Simulation summary

According to DFT (PBEsol), Ga on Nb's site in Nb in Im-3m (remark: this method missed its lab check) has a defect relaxation volume of -3.1 Å³.

According to LAK on r²SCAN geometries, an O atom (bonded to 2 In and 2 Zn at 2.04 to 2.15 Å) in amorphous multicomponent oxide with In, Ga and Zn cations in a mole ratio of 2:2:1 (quenched sample no. 5, free of defects) (remark: such values missed their lab check; a learned potential made the glass) has a ¹⁷O C_Q of 3.79 MHz.

According to B3LYP-D4/C-PCM, the intermediate in the aqueous cleavage of the Si-O bond of Si(OH)3-OH by HO2⁻ (keeping its O-O bond) (3 further explicit waters, etchant at 1 mol/L, associative path; at this point: adduct) has a silicon–oxygen separation along the bond to the leaving group of 1.689 Å.

According to r²SCAN-D4/SMD//B3LYP-D4, the aqueous In(OH)2(H2O)-AsH2 + HF reaction (In–As cleavage, InAs cluster model) (3 added explicit waters, c(etchant) = 1 mol/L, via initial addition of the new group to the metal) (remark: this method missed its lab check; no saddle was found, so a constrained structure stands in for it; includes the metal's uptake of water; the metal may hold too few waters) has a first transition-state free energy referenced to the reactants at infinite separation (indium–fluorine bond formation, 25 °C) of 9.1 kJ/mol.

According to CCSD(T)//ωB97X-D3(BJ), the gas-phase ligand-exchange reaction WF6 + BCl3 → WClF5 + BCl2F (remark: not checked against measurements; its basis overbinds saddles with such heavy atoms, so the barrier is probably too low) has an enthalpy change at 298 K from the separated reactants to the singlet activated complex of step 1 of 2 of 77.9 kJ/mol.

At the r²SCAN ΔSCF on r²SCAN+rVV10 geometries level, a surface O atom (bonded to 4 In; 1.8 Å below the surface's top heavy atom; one of 12 alike) of uncovered (111) face of In2O3 in its bixbyite form shows an O 1s XPS binding energy on the vacuum scale with single-line experimental calibration of 534.76 eV, an O 1s core-level shift with respect to the substrate line of -0.18 eV, an O 1s XPS shift due to initial-state effects, measured from the substrate's own peak of -0.26 eV and a final-state component of the O 1s CLS (referenced to the substrate line) of 0.08 eV.

At the DD-PBE0 on HSE06 geometries level, the point defect N_i in 2H-aluminium nitride (charge -2, spin 1/2, about Cs symmetry, nucleus: N with 3 Al at 1.77 to 1.92 Å, part of the defect, 2.08 Å from the atom with the most spin) (remark: this charge is never the stable one) shows an a_iso(¹⁴N) of 35.9 MHz, a ¹⁴N anisotropic hyperfine constant b (A∥ = a + 2b) of 19.4 MHz, a quadrupolar coupling constant C_Q for nitrogen-14 of 3.67 MHz and a Voronoi spin population of the atom of 0.390 electrons.

At the transition-state theory on optB88-vdW//r²SCAN+rVV10 level, the reaction [C2H3O2]* + Mo(PhEt)2 → [C2H3O2]Mo(PhEt)* + PhEt (Mo(PhEt)2 = bis(ethylbenzene)molybdenum) at a full inhibitor layer of acetic acid (bound by AcOH + OH* → C2H3O2* + H2O; 3.4 per nm²) on amorphous SiO2 surface with an OH density of 4.1 nm⁻² (1.45 nm² slab cell, gas phase at 10 Pa) (remark: not checked against measurements; from a constrained structure, not a true saddle; one patch of a glass that a learned potential made; the separated products may be too high; the slab has a lower form; with estimated vibrations) shows a log10 of the site-normalized net reaction rate in s⁻¹ at 150 °C, with competing channels neglected of -15.0, a log10 of the site-normalized net reaction rate in s⁻¹ at 250 °C, with competing channels neglected of -12.5 and a log10 of the site-normalized net reaction rate in s⁻¹ at 350 °C, with competing channels neglected of -10.7.